Calculated properties

Within r²SCAN, monoclinic niobium dioxide in C2/m (remark: doubtful) is found to have a minimum first-shell distance around Nb of 1.778 Å.
monoclinic Ti₂Nb₃N₅ in C2/m was studied in r²SCAN, where its minimum first-shell distance around Nb equals 2.188 Å and its longest Nb bond length in the first coordination shell equals 2.220 Å.
Within PBEsol, monoclinic NbWGe₂Si₂ in Cm is found to have a minimum first-shell distance around Nb of 2.682 Å and a longest Nb bond length in the first coordination shell of 2.770 Å.
Within r²SCAN, monoclinic Nb₈CN₇ in C2/m is found to have a minimum first-shell distance around Nb of 2.201 Å and a longest Nb bond length in the first coordination shell of 2.226 Å.
Within PBE, monoclinic Ta₇NbC₈ in C2/m is found to have a minimum first-shell distance around Nb of 2.250 Å and a longest Nb bond length in the first coordination shell of 2.253 Å.
NbPtSe4 in P2/m was studied in PBE+D3(BJ), where its minimum first-shell distance around Nb equals 2.567 Å and its longest Nb bond length in the first coordination shell equals 2.612 Å.
Within PBEsol, monoclinic TiV₂NbO₈ in Pm is found to have a minimum first-shell distance around Nb of 1.840 Å and a longest Nb bond length in the first coordination shell of 1.980 Å.
Within r²SCAN, monoclinic Ta₃NbC₄ in C2/m is found to have a minimum first-shell distance around Nb of 2.250 Å and a longest Nb bond length in the first coordination shell of 2.251 Å.
TaNb3N4 in C2/m was studied in r²SCAN, where its minimum first-shell distance around Nb equals 2.201 Å and its longest Nb bond length in the first coordination shell equals 2.367 Å.
Within PBEsol, monoclinic Li₂TaNbO₆ in C2 is found to have a minimum first-shell distance around Nb of 1.949 Å and a longest Nb bond length in the first coordination shell of 2.032 Å.